Calculated properties

formula & symmetry & case & theory & remark & result \\
\hline
Ca4ZnO5 (110) surface & I4/m & 5.3 Å slab & GLLB-SC & - & calculated band gap 5.4 eV \\
LiBS2 & I-42d & - & PET-OMAD-S (machine-learned potential) & - & elastic constant C44 53.66 GPa; Poisson's ratio (Hill average) 0.255; longitudinal speed of sound in a polycrystal 7.276 km/s; transverse speed of sound in a polycrystal 4.172 km/s; elastic Debye temperature 566.0 K \\
MgPbO3 (11-20) surface & R3c & 5.4 Å slab & DFT (PBEsol) & - & mean distance to the nearest neighbour 2.058 Å; distance between the film's outermost nuclei 4.514 Å; shortest distance between two atoms 2.025 Å \\
Rb2Li2SeS & P2_1/m & neutral sulfur monovacancy (V_S), 24-atom supercell, referenced to the pure elements & MS2 & doubtful: it includes the strain energy of another functional's geometry & formation energy 4.7 eV \\